## Sr2MnNbO6 [I4/m]
DFT-PBEsol results
reflectivity R(λ = 589 nm): 17.86 %
refractive index at 589 nm: 2.459
k at 589 nm: 0.095
refractive index at 193 nm: 1.657
k at 193 nm: 0.781

## Al1 Au3 Mg4 [R-3m]
r2SCAN+D3(BJ) results
electronic density of states near the Fermi level (within about 0.2 eV): 0.255 states/eV per atom

## Co2 Cu3 Pt2 [I4mm]
DFT-r2SCAN results
magnetization M: 0.64 μB/atom

## O8 Rb2 Se2 Sn1 [R-3m]
SevenNet-l3i5 (machine-learned potential) results
c44: 14.03 GPa
isotropic Poisson ratio (VRH): 0.305
longitudinal sound velocity vl (polycrystalline): 3.507 km/s
shear sound speed (polycrystalline): 1.858 km/s
elastic Debye temperature θD: 240.4 K

## Sb1 Se1 Tl1 [Cm]
r2SCAN+rVV10 results
volumetric mass density: 6.983 g/cm^3
nearest-neighbor distance averaged over all atoms: 2.701 Å
unit cell dimension a: 14.76 Å
lattice parameter b: 4.308 Å
c-axis lattice parameter: 6.486 Å
conventional unit-cell parameter β: 110.9 degrees

## Al1 Ba2 Pb1 [R3m]
PET-OMat-S (machine-learned potential) results
enthalpy of formation: -0.28 eV/atom

## TiRh [P4/mmm]
LAK results
remark: doubtful: it includes the strain energy of another functional's geometry
enthalpy of formation: -0.75 eV/atom
experiment: TiRh (phase not stated): formation enthalpy -143 kJ/mol, or -0.741 eV/atom (calorimetry at 1400 K, high-temperature mixing calorimetry)

## CdInPS [R3m]
DFT-r2SCAN results
bulk modulus B0: 65 GPa